{"compound": "TiWTc₂", "space_group": "#225", "method": "DFT (r2SCAN)", "K0 [GPa]": 276}
{"compound": "low kalsilite (KAlSiO₄)", "expt.": "density = 2.6 g/cm³ (kalsilite)", "method": "DFT (r2SCAN)", "crystallographic density Dx [g cm⁻³]": 2.61, "energy relative to the most stable decomposition products [meV atom⁻¹]": -52, "cohesive energy per atom [eV atom⁻¹]": 5.95}
{"compound": "NbFeAl", "space_group": "#63", "method": "DFT (r2SCAN)", "remark": "32% if the elements aren't told apart", "relative area of the most exposed facet family in the Wulff construction [%]": 25}
{"compound": "NaBa₄B₃N₆", "space_group": "#229", "method": "DFT (r2SCAN)", "total (electronic + ionic) dielectric constant": 16.6}